Simulation summary

Formula  System  Method  Remark  ICOHP(Cl-Hf), mean for added Cl bonded to 2 Hf [eV]  Average Cl–Hf ICOBI of added Cl atoms coordinated to 2 Hf
initially bare amorphous HfO2 slab with 0.8 O/nm² removed and 2 Cl added in place of each  surface unit cell of 1.20 nm²  r2SCAN+rVV10  from a provisional projection; one patch of a glass that a learned potential made  -3.34  0.49